DFT results

* ThIrAl (space group P-62m), (10-10) surface, ending in Th over Ir: r2SCAN tensile surface stress averaged over directions 1.7 N/m
* Mn2Ni3Pt3 (space group Pmmm), (1 1 2)-oriented surface, Mn2Ni3Pt3-terminated, with Mn2Ni3Pt3 beneath: r2SCAN tensile surface stress averaged over directions 1.7 N/m
* YRh2 (space group Fd-3m), (100) surface, ending in half a plane of Rh over Y: r2SCAN tensile surface stress averaged over directions 2.2 N/m
* rock salt lanthanum monoantimonide, (1 1 1)-oriented surface, terminated by a half layer of Sb, with La beneath: r2SCAN+rVV10 tensile surface stress averaged over directions -0.4 N/m
* Gd2AlGe2 (space group C2/c), (1 0 0)-oriented surface, Gd-terminated, with Ge beneath: r2SCAN tensile surface stress averaged over directions 2.0 N/m
* BaPt5 (space group P6/mmm), (10-10)-oriented surface, terminated by a half layer of BaPt, with Pt beneath: r2SCAN tensile surface stress averaged over directions 1.7 N/m
* YbHgPb (space group P63/mmc), (10-10)-oriented surface, HgPb-terminated, with 2 Yb beneath: r2SCAN tensile surface stress averaged over directions 1.9 N/m
* skutterudite iridium triphosphide (space group Im-3), (3 1 0)-oriented surface, terminated by a half layer of Ir, with P beneath: r2SCAN tensile surface stress averaged over directions -0.3 N/m